{"compound": "Ba₄TeSeH₄", "space_group": "Cmmm", "method": "TASK", "calculated bandgap energy [eV]": 3.2}
{"compound": "LiSnBr₃", "space_group": "Cmc2₁", "system": "nanosheet, 2L", "method": "LDA", "me* [mₑ]": 0.48}